rutile SnO2, substitutional gallium impurity at the tin site paired with a vacant oxygen site, minimum-energy configuration at every charge state | DD-r²SCAN (remark: the supercell may bias an open shell's anisotropy; not checked against measurements) | gradient of formation energy against tensile biaxial strain, (001) plane, charge +2, p-type limit (EF at VBM): 58 meV/% | minimum ∂E_form/∂ε over orientations, uniaxial tension along [100] with lateral relaxation, charge state +2, Fermi level at Ev: 9 meV/% | max ∂E_form/∂ε for [100] uniaxial stress, tension positive, maximum taken over orientations, charge state q = +2, εF = VBM: 14 meV/%
wurtzite AlN with Mg on 12.5% of the cation sites and Zr on 12.5% of the cation sites, with the dopants filling adjacent basal planes in turn, stress-free, Al36Mg6Zr6N48 cell, single domain | HSE06 (remark: not checked against measurements) | piezoelectric coefficient e33: 1.34 C/m² | piezoelectric coefficient e31: -0.49 C/m² | piezoelectric coefficient e15: -0.46 C/m² | piezoelectric modulus e31,f of a laterally clamped film: -0.97 C/m²
gas-phase dissociative ionization e⁻ + TaCl(OEt) → TaCl⁺ + OEt + 2 e⁻ | CCSD(T)//ωB97X-D3(BJ) (remark: not checked against measurements; a ground state's spin is unsure; a structure keeps a stray imaginary mode) | thermochemical threshold at 0 K: 13.03 eV
a single Ru adatom on monolayer WSe2 | transition-state theory on rev-vdW-DF2 with r²SCAN+rVV10's prefactor (remark: the same calculation in r2SCAN+rVV10 missed its lab check on barriers) | single-path hopping rate in the most favourable direction at 25 °C: 0.00018 s⁻¹ | single-path hopping rate in the most favourable direction at 100 °C: 0.46 s⁻¹ | single-path hopping rate in the most favourable direction at 250 °C: 3400 s⁻¹ | single-path hopping rate in the most favourable direction at 400 °C: 490000 s⁻¹
α-cristobalite SiO2(101) with 4.9 single silanols per nm², reaction O-SiMe3* + Hf(NEtMe)4 → O-Hf(NEtMe)3* + SiMe3(NEtMe) (inhibitor's displacement; following O-H* + SiMe3(NMe2) → O-SiMe3* + HNMe2; the grafted Si is bonded to one O of the surface), 1.63 nm² cell | RPBE//r²SCAN+rVV10 (remark: not checked against measurements) | adsorption energy prior to reaction, negative for binding: 0.75 eV | reaction energy for the lowest-energy site found, between separated reactants and separated products: -0.01 eV
gaseous AlCl(OiPr)⁻, anion of: chloro(isopropoxo)aluminium | ωB97M-V//ωB97X-D3(BJ) | lowest-energy spin multiplicity: 1
two-atom system of uncharged Ti and Mo in free space, lowest-lying state found, rV(r)/(Z_1Z_2) in atomic units | scalar-relativistic r²SCAN (remark: not checked against measurements; r2SCAN's free Ti atom has a configuration that isn't the lowest in CCSD(T)) | screening function of the repulsive pair potential at 0.9 Å: 0.0117 | screening function of the repulsive pair potential at 1 Å: 0.00764 | screening function of the repulsive pair potential at 1.1 Å: 0.00495 | screening function of the repulsive pair potential at 1.2 Å: 0.00310 | screening function of the repulsive pair potential at 1.3 Å: 0.00183 | screening function of the repulsive pair potential at 1.4 Å: 0.000970
freestanding Hf0.5Zr0.5O2 membrane with (010) faces and 6 cation layers, derived from the polar oIII polymorph (Pca2_1), polar c axis, layer-by-layer Hf/Zr ordering, 2 adsorbed NH3 per face per 27 Å² surface unit cell | one-shot HSE06 on r²SCAN+rVV10 orbitals and geometries (remark: not checked against measurements; the lowest empty level may be a vacuum state; sensitive to the arrangement of H; the k-mesh can miss a band edge) | average electron affinity (EA) of the top and bottom surfaces: 0.57 eV | theoretical bandgap energy (counting any surface states): 4.77 eV
amorphous phase of In-Ga-Zn-O with 2:2:1 cation stoichiometry, O atom (bonded to 2 In, 1 Ga and 1 Zn at 1.90 to 2.36 Å), undefected host, quenched structure no. 3 | LAK on r²SCAN geometries (remark: such values missed their lab check; a learned potential made the glass) | ¹⁷O NMR quadrupolar coupling parameter C_Q: -1.49 MHz
glassy InGaZnO4, O atom (bonded to 2 In, 1 Ga and 1 Zn; 3.89 Å from the defect) at interstitial H (charge -1; as a hydroxyl; nearest metals Ga at 2.5 Å, Zn at 2.7 Å, In at 3.0 Å, In at 3.2 Å and Zn at 3.6 Å) | HSE06 on r²SCAN geometries (remark: such values missed their lab check; a learned potential made the glass; metals trap two of the electrons, and in HSE06 such forms are almost never as stable as charge +1; includes a lasting rearrangement of the glass) | ¹⁷O NMR quadrupolar coupling parameter C_Q: -3.26 MHz
Si0.5Ge0.5(100), with OH on each dimer's Si and H on its Ge, on alternate sides of the row, reaction O-H* + MoO2Cl2 → O-MoO2Cl* + HCl (first ligand exchange), slab model with a 1.22 nm² lateral cell | HSE06-D3(BJ)//r²SCAN+rVV10 with a ωB97M-V cluster correction (remark: r2SCAN+rVV10 missed its lab check on barriers; one random arrangement of the alloy) | forward reaction barrier from the adsorbed state: 0.78 eV | ETS − E(separated reactants): -0.26 eV | barrier for the back reaction of the adsorbed products: 0.80 eV | energetic span δE, max(Ej − Ei) with state j after state i, desorption included: 0.78 eV
clean (100)-oriented TiN surface, reaction Ru(PhEt)(Et-chd) → Ru(PhEt)* + Et-chd* (Ru(PhEt)(Et-chd) = (1-ethyl-1,4-cyclohexadiene)(ethylbenzene)ruthenium) at a full inhibitor layer of acetic acid (bound by AcOH → C2H3O2* + ½ H2; 5.6 per nm²), less one molecule per cell,, surface cell area 1.78 nm², p = 10 Pa | transition-state theory on optB88-vdW//r²SCAN+rVV10 (remark: not checked against measurements; a by-product's leaving isn't counted; a spectator ligand has slipped on or left its metal; from a constrained structure, not a true saddle; with estimated vibrations) | common logarithm of the net per-site reaction rate in s⁻¹ at 150 °C, competition from other reactions ignored: -23.4 | common logarithm of the net per-site reaction rate in s⁻¹ at 250 °C, competition from other reactions ignored: -19.0 | common logarithm of the net per-site reaction rate in s⁻¹ at 350 °C, competition from other reactions ignored: -16.2